Simulation summary

With sX-LDA, we obtain for Li2AgAsS4(100) (I-42m) (8.3 Å thin film) a calculated E_gap of 1.73 eV.

Calculations on V5B2C (I4/mcm) with r2SCAN meta-GGA yield a lattice parameter along the a axis of 5.550 Å and a lattice constant c of 10.21 Å.